Calculated properties

orthorhombic Nb4Co4InGa [#26], SL with (m, n) = (2, 2) by N12 => density of states N(E) averaged over approximately E_F ± 0.4 eV 0.682 states/eV per atom
orthorhombic NiRuAl3 [#67], SL with (m, n) = (2, 2) by GGA-PBEsol => density of states N(E) averaged over approximately E_F ± 0.4 eV 0.388 states/eV per atom
tetragonal Zr8Cu2AsP [#89], SL with (m, n) = (1, 1) by GGA-PBEsol => density of states N(E) averaged over approximately E_F ± 0.4 eV 0.899 states/eV per atom
tetragonal Y4CdPdAg2 [#123], SL with (m, n) = (1, 1) by SCAN => density of states N(E) averaged over approximately E_F ± 0.4 eV 0.621 states/eV per atom
MoSi2-type Ti2Zn by r²SCAN => density of states N(E) averaged over approximately E_F ± 0.4 eV 0.777 states/eV per atom
tetragonal Rh3Ir [#139] by HSE => density of states N(E) averaged over approximately E_F ± 0.4 eV 0.879 states/eV per atom
tetragonal CaCo2SiGe [#107] by TM => density of states N(E) averaged over approximately E_F ± 0.4 eV 0.490 states/eV per atom
rhombohedral Nb2GaC [#160] by LAK => density of states N(E) averaged over approximately E_F ± 0.4 eV 0.337 states/eV per atom